MS-PBEl gives orthorhombic Ti3Sn an average DOS within approximately ±0.2 eV of the Fermi level of 0.921 states/eV per atom.
r²SCAN predicts that orthorhombic GaAl3P3Sb (Amm2) has an E_f of -0.53 eV/atom.
r2SCAN+SOC predicts that tetragonal NbAuAl2 intermetallic (P4/mmm) has a volume of 16.0 Å^3/atom.
r²SCAN gives V4PdZn (P4/mmm) (on the lattice of V4NiZn) (remark: without LO-TO splitting) a highest phonon wavenumber at q = 0 (without LO–TO splitting) of 344 1/cm.